| Crystal | System | Functional | Remark | Result |
|---|---|---|---|---|
| solid Mo(C12H21N2)2(NtBu)O (C12H21N2 has SMILES Cc1c(C(C)(C)C)n[n-]c1C(C)(C)C) | molecular solid, P-1, 4 f.u. per primitive cell | r2SCAN-D4//rev-vdW-DF2 | the same calculation in rev-vdW-DF2 missed its lab check on differences between like compounds | static sublimation energy (no vibrations) 145.0 kJ/mol; sublimation enthalpy at 298 K (estimated as the static energy minus 2RT) 140.1 kJ/mol; D4 dispersion part of the static sublimation energy 104.3 kJ/mol |
| solid Cu4(C3H5O2)3(O2CCF3) (C3H5O2 has SMILES CCC(=O)[O-]) | molecular crystal in P-1 with Z = 2 in the primitive cell, ordered approximant of a disordered structure | r2SCAN+rVV10//rev-vdW-DF2 | the same calculation in rev-vdW-DF2 missed its lab check on differences between like compounds | static sublimation energy (no vibrations) 215.8 kJ/mol; sublimation enthalpy at 298 K (estimated as the static energy minus 2RT) 210.8 kJ/mol |
| solid Ti(C9H7)(NMe2)Cl2 (C9H7 has SMILES c1cc[c-]2cccc2c1) | P212121 molecular crystal, primitive cell of 4 formula units | r2SCAN-D4//rev-vdW-DF2 | the same calculation in rev-vdW-DF2 missed its lab check on differences between like compounds | static sublimation energy (no vibrations) 108.3 kJ/mol; sublimation enthalpy at 298 K (estimated as the static energy minus 2RT) 103.3 kJ/mol; D4 dispersion part of the static sublimation energy 60.1 kJ/mol |
| solid Ba(C14H23)2(thf) (C14H23 has SMILES CC(C)c1cc(C(C)C)c(C(C)C)[cH-]1) | hypothetical molecular crystal isostructural with its strontium counterpart, space group C2/c, 2 formula units per primitive cell | rev-vdW-DF2 | this method missed its lab check on differences between like compounds; this functional's sublimation energies depend on the pseudopotentials | static sublimation energy (no vibrations) 188.4 kJ/mol; sublimation enthalpy at 298 K (estimated as the static energy minus 2RT) 183.5 kJ/mol; energy to separate the crystal into unrelaxed molecules 197.6 kJ/mol; energy change of a free molecule on relaxing from its shape in the crystal -9.1 kJ/mol |
| solid Mo(C16H20)(Me)2 (C16H20 has SMILES CC(C)(c1ccc[cH-]1)C(C)(C)c1ccc[cH-]1) | molecular crystal, space group P21/c, 4 formula units per primitive cell, hypothetical packing copied from the W analogue | PBE0-D4//rev-vdW-DF2 | the same calculation in rev-vdW-DF2 missed its lab check on differences between like compounds | static sublimation energy (no vibrations) 100.2 kJ/mol; sublimation enthalpy at 298 K (estimated as the static energy minus 2RT) 95.2 kJ/mol; D4 dispersion part of the static sublimation energy 112.4 kJ/mol |
| solid Co(tBu-dad)2 | P212121 molecular crystal, primitive cell of 4 formula units | PBE0-D4//rev-vdW-DF2 | the same calculation in rev-vdW-DF2 missed its lab check on differences between like compounds | static sublimation energy (no vibrations) 99.6 kJ/mol; sublimation enthalpy at 298 K (estimated as the static energy minus 2RT) 94.7 kJ/mol; D4 dispersion part of the static sublimation energy 123.9 kJ/mol |
| solid Ta(C19H33N3)(NMe2)3 (C19H33N3 has SMILES C1CCC(N=C([N-]C2CCCCC2)[N-]C2CCCCC2)CC1) | molecular crystal, space group P-1, 2 formula units per primitive cell | PBE0-D4//rev-vdW-DF2 | the same calculation in rev-vdW-DF2 missed its lab check on differences between like compounds | static sublimation energy (no vibrations) 131.6 kJ/mol; sublimation enthalpy at 298 K (estimated as the static energy minus 2RT) 126.6 kJ/mol; D4 dispersion part of the static sublimation energy 164.7 kJ/mol |
| solid Ti(hmds)(C5H5)Cl2 | molecular solid, P-1, 2 f.u. per primitive cell | PBE0-D4//rev-vdW-DF2 | the same calculation in rev-vdW-DF2 missed its lab check on differences between like compounds | static sublimation energy (no vibrations) 107.0 kJ/mol; sublimation enthalpy at 298 K (estimated as the static energy minus 2RT) 102.0 kJ/mol; D4 dispersion part of the static sublimation energy 115.0 kJ/mol |
| solid Cu(acac)2 | molecular crystal, space group P21/c, 2 formula units per primitive cell | rev-vdW-DF2 | this method missed its lab check on differences between like compounds; this functional's sublimation energies depend on the pseudopotentials | static sublimation energy (no vibrations) 129.0 kJ/mol; sublimation enthalpy at 298 K 124.7 kJ/mol; energy to separate the crystal into unrelaxed molecules 136.7 kJ/mol; energy change of a free molecule on relaxing from its shape in the crystal -7.6 kJ/mol |
| solid Zn(C8H11N2)(tBu) (C8H11N2 has SMILES CC(C)N=Cc1ccc[n-]1) | molecular crystal, space group P21/c, 4 formula units per primitive cell | r2SCAN-D4//rev-vdW-DF2 | the same calculation in rev-vdW-DF2 missed its lab check on differences between like compounds | static sublimation energy (no vibrations) 108.9 kJ/mol; sublimation enthalpy at 298 K (estimated as the static energy minus 2RT) 104.0 kJ/mol; D4 dispersion part of the static sublimation energy 63.4 kJ/mol |
| sublimation Al2(tBu)4(CH5N2)2(s) → Al2(tBu)4(CH5N2)2(g) (CH5N2 has SMILES C[N-]N) | molecular crystal in P21/c with Z = 2 in the primitive cell, ordered approximant of a disordered structure | rev-vdW-DF2 | this method missed its lab check on differences between like compounds; this functional's sublimation energies depend on the pseudopotentials | static sublimation energy (no vibrations) 133.9 kJ/mol; sublimation enthalpy at 298 K (estimated as the static energy minus 2RT) 128.9 kJ/mol; energy to separate the crystal into unrelaxed molecules 142.5 kJ/mol; energy change of a free molecule on relaxing from its shape in the crystal -8.6 kJ/mol |
| solid Mo(C11H19N2)3(NMe2) (C11H19N2 has SMILES CC(C)(C)c1cc(C(C)(C)C)[n-]n1) | molecular crystal in P-1 with Z = 2 in the primitive cell, ordered approximant of a disordered structure | rev-vdW-DF2 | this method missed its lab check on differences between like compounds; this functional's sublimation energies depend on the pseudopotentials | static sublimation energy (no vibrations) 167.5 kJ/mol; sublimation enthalpy at 298 K (estimated as the static energy minus 2RT) 162.6 kJ/mol; energy to separate the crystal into unrelaxed molecules 179.3 kJ/mol; energy change of a free molecule on relaxing from its shape in the crystal -11.8 kJ/mol |
| sublimation Sb2Cl10(s) → Sb2Cl10(g) (SMILES [Cl][Sb-]1([Cl])([Cl])([Cl])[Cl+][Sb-]([Cl])([Cl])([Cl])([Cl])[Cl+]1) | molecular solid, P21/c, 4 f.u. per primitive cell | r2SCAN-D4//rev-vdW-DF2 | the same calculation in rev-vdW-DF2 missed its lab check on differences between like compounds | static sublimation energy (no vibrations) 101.3 kJ/mol; sublimation enthalpy at 298 K 96.3 kJ/mol; D4 dispersion part of the static sublimation energy 71.2 kJ/mol |
| solid W(C5H4tBu)2H2 | hypothetical molecular crystal isostructural with its molybdenum counterpart, space group P-1, 2 formula units per primitive cell | PBE0-D4//rev-vdW-DF2 | the same calculation in rev-vdW-DF2 missed its lab check on differences between like compounds | static sublimation energy (no vibrations) 105.7 kJ/mol; sublimation enthalpy at 298 K (estimated as the static energy minus 2RT) 100.7 kJ/mol; D4 dispersion part of the static sublimation energy 119.7 kJ/mol |
| the sublimation 1/2 Ga2(hmds)2(Me)2(NH2)2(s) → GaC7H23N2Si2(g) | molecular crystal, space group P21/c, 2 formula units per primitive cell | rev-vdW-DF2 | this method missed its lab check on differences between like compounds; this functional's sublimation energies depend on the pseudopotentials | static sublimation energy (no vibrations) 164.1 kJ/mol; sublimation enthalpy at 298 K (estimated as the static energy minus 2RT) 159.2 kJ/mol |
| solid Hf(C11H19NSi)Cl2 (C11H19NSi has SMILES CC(C)(C)[N-][Si](C)(C)c1ccc[cH-]1) | molecular crystal, space group P-1, 2 formula units per primitive cell, hypothetical packing copied from the Ti analogue, an ordered model of a disordered crystal | rev-vdW-DF2 | this method missed its lab check on differences between like compounds; this functional's sublimation energies depend on the pseudopotentials | static sublimation energy (no vibrations) 106.3 kJ/mol; sublimation enthalpy at 298 K (estimated as the static energy minus 2RT) 101.3 kJ/mol; energy to separate the crystal into unrelaxed molecules 109.9 kJ/mol; energy change of a free molecule on relaxing from its shape in the crystal -3.6 kJ/mol |